First-principles data

Calculations on aqueous [RuOF5]⁻ (octahedral, singlet) with B3LYP-D4/C-PCM with no outer waters (remark: a closed shell was kept, though an open one is lower) yield a bond distance R(Ru–F) of 1.913 Å and a Ru–O_oxo distance of 1.622 Å. With B3LYP-D4/C-PCM with no outer waters, we obtain for aqueous [RuF2(H2O)4] (octahedral, singlet) a bond distance R(Ru–F) of 2.072 Å, a shortest Ru–O(water) distance of 2.150 Å and a longest Ru–O(aqua) distance of 2.172 Å.